Ta2NbO8 [P2], reaction: anode_Li / the RPA on a reaction (on r2SCAN's orbitals, with some energies from r2SCAN) (remark: from its rivals) / RPA average voltage vs. Li down to 0.05 V 1.16 V
tetragonal Ti2VCN2 [I4/mmm], non-spin-polarized / r²SCAN / ρ 5.53 g cm⁻³ / cohesive energy (E_coh) 6.67 eV per atom / electronic DOS g(EF) 0.392 per eV per atom
FeSi3P5 [P1] / r2SCAN+rVV10 / volume 15.7 Å^3/atom
tetragonal Cu9Ta10F60 [I4/m] / r2SCAN+U (remark: the magnetic order is undecided) / maximum atomic magnetic moment μ_max 0.83 μB / magnetization 0.01 T / E(lowest non-FM order) − E(FM) 0.0 meV per magnetic atom
K3Cu3P2 [R-3m], (0001) surface / r2SCAN+rVV10 / ionization potential (IP) 2.02 eV
rhombohedral Cs8HgTl4In6 [R-3], non-spin-polarized / r2SCAN+rVV10 / ρ 5.40 g cm⁻³ / cohesive energy (E_coh) 1.95 eV per atom
trigonal La4O5 [P-3m1] / r2SCAN+rVV10 / volume 19.3 Å^3/atom
rock salt SnAs, non-spin-polarized / r2SCAN+rVV10 / ρ 6.85 g cm⁻³ / cohesive energy (E_coh) 3.35 eV per atom / electronic DOS g(EF) 0.302 per eV per atom
tetragonal TaFe2Rh [P4/nmm] / r²SCAN / ρ 12.03 g cm⁻³ / ΔE vs. competing phases 27 meV/atom / cohesive energy (E_coh) 5.92 eV per atom / electronic DOS g(EF) 0.52 per eV per atom
Li3MnO2F2 [Cc] / r2SCAN+U / G-modulus 67 GPa / Young's modulus of elasticity 163 GPa
trigonal LiMg2V3Fe2Ir4 [P-3m1] / r²SCAN / maximum atomic magnetic moment μ_max 2.59 μB / magnetization 0.00 T / abs(P(EF)) 0.00 % / E(lowest non-FM order) − E(FM) -37 meV per magnetic atom
MnZrGeN3 [C2] / r²SCAN / volume 12.1 Å^3/atom
orthorhombic YFeInGaN4 [Pca2_1] / r²SCAN / E_f -0.64 eV per atom
Fe3InO6 [Cm] / r2SCAN+U / E_f -1.66 eV per atom
CaCo2P2 [P4/nmm] / r²SCAN (remark: the magnetic order is undecided) / magnetization M 0.00 μB/atom
monoclinic Mo4Fe4GeSi3 [Pm] / r²SCAN / G-modulus 93 GPa / Young's modulus of elasticity 241 GPa
orthorhombic CsRb2AuPb2Sn2 [Pmmn], (100) surface / r2SCAN+rVV10 / specific surface energy 0.30 J/m2
trigonal YSn2TaN4 [P-3m1] / r2SCAN+rVV10 / E_f -0.81 eV per atom
monoclinic NiFeHTeO6 [P2_1] / r2SCAN+U / maximum atomic magnetic moment μ_max 4.01 μB / magnetization 0.00 T / E(lowest non-FM order) − E(FM) -42.1 meV per magnetic atom
monoclinic PdGeS3 [C2/m], non-spin-polarized / r2SCAN+rVV10 / volume 21.4 Å^3/atom
cubic NaGaSn [F-43m] / r2SCAN+rVV10 / volume 24.7 Å^3/atom
cubic Mn2NiGa [Fm-3m] / r²SCAN / E(lowest non-FM order) − E(FM) 45 meV per magnetic atom
orthorhombic TiMnH [Pmma] / r²SCAN / volume 10.3 Å^3/atom
monoclinic MnGa2Al [C2/m], non-spin-polarized / r²SCAN / volume 13.6 Å^3/atom